Simulation summary

Task: estimate the r2SCAN meta-GGA result for Fe2Co2Ni (C2/m).
Answer: electronic density of states near the Fermi level (within about 0.2 eV) 0.654 states/eV per atom, spin polarization near the Fermi level -59.66 % and largest single-site spin moment (m$_{max}$) 2.871 Bohr magnetons

Q: What does r2SCAN meta-GGA give for Ti1 W3 (Ama2, no. 40)?
A: The electronic density of states near the Fermi level (within about 0.2 eV) is 0.843 states/eV per atom.

Task: estimate the DFT (PBE) result for PtNiSi2 (Pmn21) (-2.4% biaxial strain in the (001) plane).
Answer: electronic density of states near the Fermi level (within about 0.2 eV) 0.310 states/eV per atom

Q: What does DFT (PBE) give for FeB-type TiSi (Pnma)?
A: The electronic density of states near the Fermi level (within about 0.2 eV) is 0.294 states/eV per atom.

Task: estimate the r2SCAN meta-GGA result for InAu2Sb (P-6m2).
Answer: electronic density of states near the Fermi level (within about 0.2 eV) 0.339 states/eV per atom and average electron speed at the Fermi level 9.678 10⁵ m/s

Q: What does LDA (VWN) give for Co2 Cu1 (I4/mcm, no. 140)?
A: The electronic density of states near the Fermi level (within about 0.2 eV) is 1.155 states/eV per atom, the spin polarization near the Fermi level is -70.98 % and the largest single-site spin moment (m$_{max}$) is 1.634 Bohr magnetons.

Q: What does PW91 give for tellurium (C2/m, no. 12) (remark: doubtful)?
A: The electronic density of states near the Fermi level (within about 0.2 eV) is 0.186 states/eV per atom.

Task: estimate the r2SCAN meta-GGA result for C2 Si2 Sn1 Ti1 (P3m1, no. 156).
Answer: electronic density of states near the Fermi level (within about 0.2 eV) 0.425 states/eV per atom

Q: What does DFT (PBE) give for face-centered tetragonal indium?
A: The electronic density of states near the Fermi level (within about 0.2 eV) is 0.469 states/eV per atom, the average electron speed at the Fermi level is 14.30 10⁵ m/s, the elastic constant C$_{11}$ is 40.81 GPa, the elastic constant C$_{12}$ is 30.42 GPa, the elastic constant C$_{13}$ is 33.28 GPa and the elastic constant C$_{33}$ is 38.88 GPa.
Measurements on In (I4/mmm) find a C11 of 45.4 GPa (body-centered tetragonal, single crystal, 298 K, adiabatic), a C12 of 40.06 GPa (tetragonal, single crystal, 300 K, adiabatic), a C13 of 40.5 GPa (single crystal, 293 K) and a C33 of 44.4 GPa (single crystal, 293 K).

Q: What does DFT (PBEsol) give for Si4 V1 W1 (C2/m, no. 12)?
A: The electronic density of states near the Fermi level (within about 0.2 eV) is 0.326 states/eV per atom.

Q: What does DFT (PBEsol) give for Mo3 Sn1 (P6$_{3}$/mmc, no. 194)?
A: The electronic density of states near the Fermi level (within about 0.2 eV) is 0.631 states/eV per atom.

Task: estimate the RPBE result for Ni1 Zr2 (I4/mcm, no. 140) (at p = 3 GPa).
Answer: electronic density of states near the Fermi level (within about 0.2 eV) 0.994 states/eV per atom

Task: estimate the DFT (PBEsol) result for InPbS2 (P4/mmm).
Answer: electronic density of states near the Fermi level (within about 0.2 eV) 0.291 states/eV per atom and average electron speed at the Fermi level 6.269 10⁵ m/s

Q: What does r2SCAN meta-GGA give for Lu1 Ti5 (P6/mmm, no. 191)?
A: The electronic density of states near the Fermi level (within about 0.2 eV) is 1.861 states/eV per atom.

Q: What does DFT (PBEsol) give for La1 Ru3 Si2 (P6/mmm, no. 191) (under uniaxial strain of +1.5% in the [0001] direction)?
A: The electronic density of states near the Fermi level (within about 0.2 eV) is 0.921 states/eV per atom.

Task: estimate the revPBE result for IrZr (Pm-3m).
Answer: electronic density of states near the Fermi level (within about 0.2 eV) 0.929 states/eV per atom and average electron speed at the Fermi level 5.841 10⁵ m/s

Q: What does DFT (PBEsol) give for BiRuFe2O6 (R3)?
A: The electronic density of states near the Fermi level (within about 0.2 eV) is 0.534 states/eV per atom, the spin polarization near the Fermi level is -82.07 % and the largest single-site spin moment (m$_{max}$) is 3.547 Bohr magnetons.

Q: What does rev-vdW-DF2 give for MoO2 (P-3m1)?
A: The electronic density of states near the Fermi level (within about 0.2 eV) is 0.530 states/eV per atom, the average electron speed at the Fermi level is 3.231 10⁵ m/s and the relative energy vs. the Fd$\bar{3}$m polymorph is -18.57 meV atom⁻¹.

Q: What does DFT (PBE) give for Si2 Ti1 Zr1 (Pmc2$_{1}$, no. 26)?
A: The electronic density of states near the Fermi level (within about 0.2 eV) is 0.305 states/eV per atom.

Q: What does DFT (PBEsol) give for δ-WN (P-6m2)?
A: The electronic density of states near the Fermi level (within about 0.2 eV) is 0.503 states/eV per atom and the average electron speed at the Fermi level is 7.194 10⁵ m/s.

Q: What does DFT (PBEsol) give for B2 WMo (Pm-3m)?
A: The electronic density of states near the Fermi level (within about 0.2 eV) is 0.518 states/eV per atom and the average electron speed at the Fermi level is 6.418 10⁵ m/s.

Q: What does DFT (PBE) give for gray antimony (Sb) (+2.4% isotropic strain within the (0001) plane) (remark: doubtful: the k-mesh, or the interpolation on it, may be too coarse)?
A: The electronic density of states near the Fermi level (within about 0.2 eV) is 0.091 states/eV per atom.

Task: estimate the AM05 result for Al4 Cu1 Rh1 (I422, no. 97).
Answer: electronic density of states near the Fermi level (within about 0.2 eV) 0.371 states/eV per atom

Task: estimate the r2SCAN meta-GGA result for Co3 Ge1 Nb3 Si2 Sn1 (Pm, no. 6).
Answer: electronic density of states near the Fermi level (within about 0.2 eV) 0.765 states/eV per atom